crystal  functional  remark  threshold shift [V]  added thickness [Å]  energy per cation from its crystalline oxide [eV]
amorphous SiO2/HfO2 gate stack with 50% Ce–50% Yb oxide dipole layer  r²SCAN  a learned potential made the glass  -0.383  2.76  0.322
amorphous SiO2/HfO2 gate stack with 50% W–50% Yb oxide dipole layer  r²SCAN  a learned potential made the glass  0.062  3.41  0.032
amorphous SiO2/HfO2 gate stack with 75% Al–25% Mg oxide dipole layer  r²SCAN  a learned potential made the glass  0.029  1.82  0.307
amorphous SiO2/HfO2 gate stack with 50% Nd–50% Sr oxide dipole layer  r²SCAN  a learned potential made the glass  -1.01  2.66  -0.700
amorphous SiO2/HfO2 with an oxide layer of 75% Ta and 25% C  r²SCAN  a learned potential made the glass  -0.444  3.44  0.188
amorphous SiO2/HfO2 gate stack with 75% Pm–25% Ga oxide dipole layer  r²SCAN  a learned potential made the glass  -0.537  2.50  -0.219
amorphous SiO2/HfO2 with an oxide layer of 50% Nd and 50% P  r²SCAN  a learned potential made the glass  -0.519  3.25  -0.881
amorphous SiO2–HfO2 dielectric stack incorporating an interlayer of protactinium oxide  r²SCAN  a learned potential made the glass  -0.263  3.32  0.226